Computed values

amorphous Ga-Zn oxide (Ga:Zn = 5:1), O atom (bonded to 3 Ga at 1.83 to 1.97 Å), defect-free, quenched sample 2; r2SCAN with semicore states (remark: such values missed their lab check; a learned potential made the glass); NQCC C_Q for ¹⁷O 4.98 MHz
tetragonal HfO2 in P42/nmc with Sn at 3.12% of the cation sites and uncompensated O vacancies at 1.56% of the O sites, unstressed, disorder represented by a single Hf31SnO63 quasirandom cell; HSE06 on r2SCAN+rVV10 geometries (remark: the same calculation in r2SCAN+rVV10 missed its lab check); E − E_Pca2_1 58.8 meV per formula unit
the gas-phase ion-pair formation e⁻ + CCl3O → COCl2⁺ + Cl⁻ + e⁻, parent molecule: trichloromethoxy radical; CCSD(T)//ωB97X-D3(BJ) (remark: not checked against measurements); 0 K thermochemical threshold energy 7.25 eV
nitrided GeO2/Ge(001), O atom (bonded to 2 Ge at 1.74 to 1.75 Å with an angle of 132°; 5.0 Å into the amorphous GeO2 from the interface) in a stack; hybrid DFT (HSE06) (remark: one small model of the interface); oxygen partial atomic charge (IAO scheme, ground state) -0.84 e
anosovite-type tantalum(V) nitride, Na replacing Ta, at the 4c position, 6 × N at ⟨d⟩ = 2.08 Å, Δμ = 0 for every species exchanged, relative to its elemental phase; rev-vdW-DF2 with HSE06 band edges (remark: not checked against measurements); midgap formation energy 6.33 eV; stable charge state q at midgap E_F -4 e
the gas-phase dissociative ionization e⁻ + W(CO)2(NO) → W(CO)2 + NO⁺ + 2 e⁻; PBE0-D3(BJ)//ωB97X-D3(BJ) (remark: not checked against measurements); 0 K thermochemical threshold energy 12.92 eV
substrate-free ultrathin film of anatase-type TiO2 (parent space group I41/amd, (001) orientation, 2 cation layers), pristine surface; one-shot HSE06 on r2SCAN+rVV10 orbitals and geometries (remark: not checked against measurements; the k-mesh can miss a band edge); ionization energy averaged over both surfaces 7.67 eV
fcc Au Σ7 (321)[-111] symmetrical tilt boundary containing Tl, Au-site substitution, d = 1.4 Å from the GB plane, GB area per solute 0.95 nm²; DFT (r2SCAN) (remark: this method missed its lab check); segregation energy relative to a substitutional site in bulk Au (negative = favorable segregation) -0.48 eV
the reaction Ru(C2H5)Cp(CO)2* + O* → Ru(C2H4)Cp(CO)2* + OH* on Ru(10-15) precovered with 5.9 O per nm², 1.69 nm² cell; harmonic transition-state theory on rev-vdW-DF2 (remark: this method missed its lab check on clean surfaces' barriers; the layer rearranges into a higher form than its reference, and a lower one may exist; the search may have missed a lower arrangement of the layer; may be too fast, as any rise to the separated fragments isn't counted); 200 °C forward rate constant per site at unit coverages, log10(k/s⁻¹) -5.7; 300 °C forward rate constant per site at unit coverages, log10(k/s⁻¹) -2.4; 400 °C forward rate constant per site at unit coverages, log10(k/s⁻¹) 0.0
low-density amorphous structure of InGaZnO4 at 5.53 grams per cubic centimetre, In atom (bonded to 6 O; 3.74 Å from the defect) at an O vacancy (charge +2; the missing O was bonded to 2 In and 2 Zn; nearest metals In at 2.0 Å, Zn at 2.5 Å, In at 2.6 Å, Zn at 3.1 Å and Zn at 3.3 Å); LAK on r2SCAN geometries (remark: such values missed their lab check, which had only other elements; a learned potential made the glass; includes a lasting rearrangement of the glass); C_Q (e²qQ/h) of ¹¹⁵In 205 MHz
H interstitial near the Si(110) interface with SiO2, depth 0.1 Å in Si (interface 2), bonded to 2 Si in charge state +1 and to 1 Si in charge state -1; hybrid DFT (HSE06) (remark: one site in one model; its depth differs with its charge; this method missed its lab check; includes rebonding); ΔQ (+1/-1) 6.5 amu^½ Å
tetragonal (P42/nmc) ZrO2 with Y on 12.5% of the cation sites and Nb on 12.5% of the cation sites, stress-free, one quasi-random Zr24Y4Nb4O64 cell; DFT (LDA) (remark: the same calculation in r2SCAN+rVV10 missed its lab check); average low-frequency dielectric constant at constant strain 36.0; lowest principal static κ at fixed strain 25.4; intermediate principal component of the static permittivity tensor (clamped) 37.2; largest principal static ε_r at constant strain 45.4